Calculated properties

Al4AsP3 (space group Pmm2) by DFT-LDA → lowest optical phonon frequency at Γ (imaginary shown as negative) 99.66 cm⁻¹
Nb5Ru (space group P4/mmm, tetragonal), uniaxial [100] strain of +1.6% by mBEEF → calculated bandgap energy 0.00 eV
rhombohedral BaBiO3 by r²SCAN → formation energy -1.99 eV atom⁻¹
Sn8SSe6Te (space group Cmmm, orthorhombic) by GGA-PBEsol → lowest optical phonon frequency at Γ (imaginary shown as negative) 32.84 cm⁻¹